Calculated properties

compound	system	theory	remark	yttrium–carbon distance for the 4 closest carbon neighbors [Å]	k_stretch(Y–C) for the 4 nearest C atoms [eV/Å²]
cubic diamond (carbon)	substitutional Y (Y(C)), charge state -1	HSE06	from a small supercell, whose images affect the defect strongly	1.96	29.7